formula	symmetry	system	theory	electron affinity [eV]
Ca$_{3}$N$_{2}$ (calcium nitride)	R-3c	(10-10) surface, film 5.3 angstroms in thickness	hybrid DFT (HSE06)	2.16